Calculated properties

P4̄m2 Ga₂AsP(100) [zincblende (110)] covered by I4₁/amd TiO₂(112), fit 3 by r2SCAN+rVV10 with HSE06 band edges => valence band lineup (TiO₂ measured from Ga₂AsP) -3.29 eV, conduction band lineup (TiO₂ measured from Ga₂AsP) -1.45 eV
La₁₄P₁₂Br₃ (I4/m) by r2SCAN+rVV10 => volume 29 Å³/atom